{"formula": "CsSrInCl6", "sg": "#149", "xc": "r²SCAN", "remark": "without LO-TO splitting", "top zone-centre optical mode [1/cm]": 262}
{"formula": "Ga2SeTe2", "sg": "#44", "case": "+2% (001) biaxial strain", "xc": "r²SCAN", "remark": "without LO-TO splitting", "top zone-centre optical mode [1/cm]": 260}
{"formula": "InGa3Te3S", "sg": "#156", "xc": "r2SCAN+D3(BJ)", "remark": "without LO-TO splitting", "top zone-centre optical mode [1/cm]": 291}
{"formula": "Ba2InPO6", "sg": "Fm-3m", "case": "+2.25% biaxial strain in the (001) plane, other dimensions held", "xc": "PET-OMat-S (machine-learned potential)", "remark": "without LO-TO splitting", "top zone-centre optical mode [1/cm]": 645}
{"formula": "Ga5P4Sb", "sg": "R3m", "case": "at 1.5 GPa", "xc": "GGA-PBEsol", "remark": "without LO-TO splitting", "top zone-centre optical mode [1/cm]": 375}
{"formula": "Zr3In2Si", "sg": "P4/mmm", "xc": "GGA-PBEsol", "remark": "without LO-TO splitting", "top zone-centre optical mode [1/cm]": 341}
{"formula": "NbW3CN3", "sg": "#156", "xc": "GGA-PBEsol", "remark": "without LO-TO splitting", "top zone-centre optical mode [1/cm]": 703}
{"formula": "BaCaCu", "sg": "#129", "xc": "PET-OMAD-S (machine-learned potential)", "remark": "without LO-TO splitting", "top zone-centre optical mode [1/cm]": 171}
{"formula": "Ti2NbV2Fe", "sg": "C2/m", "xc": "HSE12s", "remark": "without LO-TO splitting", "top zone-centre optical mode [1/cm]": 393}
{"formula": "Ge5Si2C", "sg": "#156", "case": "uniaxially strained by -1.5% along [11-20]", "xc": "r²SCAN", "remark": "without LO-TO splitting", "top zone-centre optical mode [1/cm]": 743}
{"formula": "MgCd2HgTe4", "sg": "P-42m", "xc": "GGA-PBEsol", "remark": "without LO-TO splitting", "top zone-centre optical mode [1/cm]": 246}
{"formula": "CuPt3Al8", "sg": "#221", "xc": "EAM (force field)", "remark": "without LO-TO splitting", "top zone-centre optical mode [1/cm]": 308}